First-principles data

We ran r²SCAN+rVV10 on C$_{12}$H$_8$MnN$_2$O$_4$ (C2/c, #15) and found that its band gap pressure coefficient is -131 meV/GPa, its calculated volumetric deformation potential of the energy gap is 2.17 eV, its calculated volume deformation potential of the minimum direct band gap is 2.18 eV, its d ln M/d ln V is -0.01 and its K is 16.6 GPa.
When Ag$_3$CrO$_4$Cl (P4/nmm, #129) is calculated with r2SCAN meta-GGA, the band gap pressure coefficient is -59.3 meV/GPa, the calculated volumetric deformation potential of the energy gap is 3.98 eV, the calculated volume deformation potential of the minimum direct band gap is 4.03 eV and the K is 67.2 GPa.
When C$_6$H$_4$HgN$_4$S$_2$ (C2/c, #15) is calculated with r²SCAN+rVV10, the band gap pressure coefficient is -198 meV/GPa, the calculated volumetric deformation potential of the energy gap is 2.94 eV, the calculated volume deformation potential of the minimum direct band gap is 2.88 eV and the K is 14.9 GPa.
When Ca2 Ir1 O6 Zn1 (C2/m) is calculated with r2SCAN meta-GGA, the band gap pressure coefficient is -7.4 meV/GPa, the calculated volumetric deformation potential of the energy gap is 1.10 eV, the calculated volume deformation potential of the minimum direct band gap is 0.84 eV, the d ln M/d ln V is 0.15 and the K is 150 GPa.